DFT results

Ba5Ag2Ga (I4/mcm); r2SCAN; Fermi-level DOS projected onto Ba 5d orbitals (per eV per Ba atom) 0.76; Fermi-level DOS projected onto Ag 4d orbitals (per eV per Ag atom) 0.024; Fermi-level DOS projected onto Ga 4s orbitals (per eV per Ga atom) 0.023; Fermi-level DOS projected onto Ga 4p orbitals (per eV per Ga atom) 1.18
LaYPt2Si2 (P-3m1); r2SCAN; Fermi-level DOS projected onto La 5d orbitals (per eV per La atom) 0.79; Fermi-level DOS projected onto La 4f orbitals (per eV per La atom) 0.097; Fermi-level DOS projected onto Y 4d orbitals (per eV per Y atom) 0.60; Fermi-level DOS projected onto Pt 5d orbitals (per eV per Pt atom) 0.40; Fermi-level DOS projected onto Si 3p orbitals (per eV per Si atom) 0.76
ScZnAl (Imma); r2SCAN; Fermi-level DOS projected onto Sc 3d orbitals (per eV per Sc atom) 1.45; Fermi-level DOS projected onto Zn 3d orbitals (per eV per Zn atom) 0.020; Fermi-level DOS projected onto Al 3p orbitals (per eV per Al atom) 0.32
Sr3LaIn2 (Pmc21); r2SCAN; Fermi-level DOS projected onto Sr 4d orbitals (per eV per Sr atom) 0.71; Fermi-level DOS projected onto La 5d orbitals (per eV per La atom) 1.12; Fermi-level DOS projected onto La 4f orbitals (per eV per La atom) 0.12; Fermi-level DOS projected onto In 5s orbitals (per eV per In atom) 0.025; Fermi-level DOS projected onto In 5p orbitals (per eV per In atom) 1.41